Simulation summary

With PBEsol, we obtain for the band of the bend of GeH bonded to two Ge and two Si (2 modes per cell) at the reacting site after the step GeH3* → GeH* + H2(g) (at two bonded surface atoms (Ge-GeH3 and Ge-H)) on otherwise H-terminated Si(110) (in-plane cell area of 1.3 nm²) (remark: not checked against measurements; the product may have lower forms; rough, from few k-points) an in-plane infrared intensity I_x + I_y per cell of 380 km/mol.
Calculations on the band of the antisymmetric C-H stretch of CH3 bonded to O (mixed with the symmetric C-H stretch of CH3 bonded to C; 2 modes per cell) at the reacting site after the step N-H* + Hf(MeCp)2Me(OMe) → N-Hf(MeCp)2(OMe)* + CH4 on β-Si3N4(0001) (NH2: 6.0 nm⁻², NH: 6.0 nm⁻²) (in-plane cell area of 1.5 nm²) with PBEsol (remark: not checked against measurements; the product may have lower forms; rough, from few k-points) yield an in-plane infrared intensity I_x + I_y per cell of 54 km/mol.
With PBEsol, we obtain for the band of the Si-N stretch of NH bonded to Hf and Si (mixed with the motion of the slab's own bonds; bend of NH bonded to Hf and Si; one mode per cell) at the reacting site after the step N-H* + Hf(NEtMe)4 → N-Hf(NEtMe)3* + HNEtMe on NH2-terminated α-cristobalite SiO2(101) (4.9 NH2/nm²) (in-plane cell area of 1.6 nm²) (remark: not checked against measurements; one of several forms of this termination; the product may have lower forms) an absolute IR intensity A per cell (E-field perpendicular to the surface) of 130 km/mol.
Calculations on the band of the antisymmetric deformation of CH3 bonded to Si (6 modes per cell) at the reacting site after the step O-H* + SiMe3(NMe2) → O-SiMe3* + HNMe2 on amorphous Al2O3 slab bearing 7.2 OH per square nanometer of surface (in-plane cell area of 1.1 nm²) with r2SCAN+rVV10 (remark: not checked against measurements; one small patch, and a learned potential made the glass; the product may have lower forms) yield an absolute IR intensity A per cell (E-field perpendicular to the surface) of 2.0 km/mol.